First-principles data

compound, case, theory, remark, length of the N–C bond [Å], length of the N–Hf bond [Å], height z (z = 0 at the top heavy atom of the adsorbate-free surface) [Å]
"fluorinated monoclinic HfO2(-111), with 18.3 F per nm²", "N atom (bonded to 2 C and Hf; one of 2 alike) of intact adsorbed HfCp(NMe2)3, coverage 0.76 per nm²", r²SCAN+rVV10, "the surface is metastable, as it has a lower form; a bond of the surface opens", 1.45, 2.02, 2.7